* MoSeTe in P$\bar{3}$m1, no. 164, two-dimensional crystal, 2 layers: DFT (r2SCAN) computed band gap 1.14 eV
* TiTe$_2$ (titanium(IV) telluride) in Fd$\bar{3}$m, no. 227, (001) slab, 10.8 Å film: DFT-PBEsol mean NN distance 2.679 Å, distance between the top and bottom atomic planes of the slab 8.493 Å, minimum distance between any two atoms 2.616 Å
* Al (aluminium), (001) slab, 6.0 Å film: optB88-vdW (remark: doubtful) N(E) within ~0.2 eV of E$_F$ 0.377 states/eV per atom
* Li$_4$SrSe$_2$I$_2$ in P4/mmm, no. 123, neutral Se vacancy, 36-atom cell: DFT-PBEsol average nearest-neighbor outward relaxation at the defect site -0.094 Å, largest displacement of a host atom 0.218 Å
* α-gallium sesquioxide (0001) surface, 6.7 Å film: PBE+D4 (remark: doubtful: it includes the strain energy of another functional's geometry) specific surface energy 1.35 J m-2
* PbGe (lead germanide) in F$\bar{4}$3m, no. 216: PET-OMAD-S (machine-learned potential) cell volume per atom 31.6 Å^3/atom
* rock salt lanthanum monotelluride in Fm$\bar{3}$m, no. 225: DFT-PBE N(E) within ~0.2 eV of E$_F$ 0.708 states/eV per atom, average v$_F$ 6.236 10⁵ m/s
* GeI$_2$ (germanium(II) iodide), two-dimensional crystal: HSEsol computed largest spacing between adjacent energy levels near the Fermi level 2.751 eV, computed HOMO-LUMO energy gap ΔE$_{HL}$ 2.751 eV